Calculated properties

When Au2B2CLu (I4/mmm, tetragonal) (in the unit cell of LuNi2B2C) is calculated with PBEsol, the ρλ along the c-axis is 11.89 10⁻¹⁶ Ω m².
When a two-dimensional (2D) nanosheet of gallium monosulfide (uniaxial strain ε_yy = +3%, y in-plane and ⊥ shortest lattice vector) is calculated with PBE0@PBE, the E_vac − E_CBM is 3.47 eV.
We ran HSE03 on S4VZr (P-6m2, hexagonal) and found that its max. atomic spin moment m_s is 1.176 μ_B.
When O6Si2Zr (C2/c, monoclinic) is calculated with MACE-MPA-0 (machine-learned potential), the Hill-averaged shear modulus G_H is 51.12 GPa, the VRH-averaged elastic modulus E is 128.6 GPa, the VRH Poisson's ratio is 0.258, the isotropic aggregate V_P is 6.821 km s⁻¹, the transverse sound velocity v_t of the polycrystalline aggregate is 3.894 km s⁻¹ and the Debye temperature from elastic constants is 543.5 K.
We ran LDA on Al2V (P6/mmm, hexagonal) and found that its lowest zone-center optical phonon frequency (negative if imaginary) is -27.04 cm⁻¹.
We ran MACE-MPA-0+D3(BJ) (machine-learned potential) on ordered Sn0.75Ge0.25Se2 (P2/m, monoclinic) (uniaxially strained by +2% along [100]) and found that its atomic volume is 24.9 Å^3/atom.
When ordered W0.4Mo0.6N (P-6m2, hexagonal) (biaxial ε_∥ = -0.8%, (0001) plane) is calculated with PET-MAD-S 1.6 (machine-learned potential), the E(ε) − E(0) is 2.142 meV atom⁻¹ and the mean biaxial stress (tension positive) is -4.343 GPa.
When AlFe2V (Fm-3m, cubic) (biaxial ε_∥ = -2%, (110) plane) is calculated with PBE, the lowest zone-center optical phonon frequency (negative if imaginary) is 239.4 cm⁻¹.
When α-quartz BeF2 (P3121) is calculated with GW (G0W0 from PBE), the calculated bandgap energy is 12.95 eV.
We ran PBE on GdIr2KS6 (P4/mmm, tetragonal) and found that its ρ_calc is 6.271 g/cm³, its average distance from each atom to its closest neighbor is 2.518 Å, its lattice parameter a is 4.595 Å, its c-axis lattice parameter is 9.695 Å and its average distance from the Ir site to the atoms in its nearest-neighbour shell is 2.236 Å.
We ran HSE06@PBE on ordered In0.25Ga0.75Se0.75S0.25 (P3m1, trigonal) and found that its calculated bandgap energy is 1.41 eV.
We ran LDA on CNbTa (P3m1, trigonal) (remark: doubtful) and found that its mean Fermi speed is 2.896 10⁵ m/s.
We ran SevenNet-l3i5 (machine-learned potential) on GdInO3 (C2/m) and found that its E_form is -2.43 eV per atom.
We ran PBE on Ga5Al3As8 (P3m1) (P3m1 order with 38% unlike pairs) and found that its atomic volume is 23.7 Å^3/atom.
When Janus PtSSe (P3m1, trigonal) (P3m1-ordered, unlike-pair fraction 50%) is calculated with PBE+D3(BJ), the lattice parameter a is 3.678 Å, the c-axis lattice parameter is 18.84 Å, the ρ_calc is 9.211 g/cm³ and the average distance from each atom to its closest neighbor is 2.452 Å.
We ran rev-vdW-DF2 on CdO2Pb (P4mm, tetragonal) and found that its atomic volume is 17.8 Å^3/atom.
We ran PBE on FeNiPdPt (Cmmm, orthorhombic) (biaxial ε_∥ = -0.75%, (001) plane) and found that its magnetization M is 1.06 Bohr magnetons per atom.
When Ba2O6PbTi (Amm2, orthorhombic) is calculated with HSEsol, the calculated bandgap energy is 1.55 eV.
We ran GFN1-xTB (tight binding) on Si2CGe (R3m) (+0.5% biaxial strain in the (0001) plane) and found that its density of states N(E) averaged over approximately E_F ± 0.2 eV is 0.110 states/eV per atom.
We ran LDA on InGaAl2P4 (R3m) (+1.5% uniaxial strain along [0001]) and found that its harmonic average of the effective mass of holes over crystal directions is 0.327 mₑ.
We ran PBEsol on Pt2CuIn (P4/mmm) (+2% uniaxial strain along [100]) and found that its density of states N(E) averaged over approximately E_F ± 0.2 eV is 0.269 states/eV per atom.
We ran MACE-MPA-0 (machine-learned potential) on tsumgallite (GaHO2) (uniaxially strained by -0.75% along [010]) and found that its E(ε) − E(0) is 0.355 meV atom⁻¹ and its uniaxial stress σ (positive in tension) is -1.786 GPa.
When SbScSeTe2 (P21/m, monoclinic) (biaxial ε_∥ = -4.5%, (001) plane) is calculated with GW (G0W0 from PBE), the calculated bandgap energy is 1.34 eV.
When PtNiSi (F-43m) is calculated with PBE, the atomic volume is 14.8 Å^3/atom.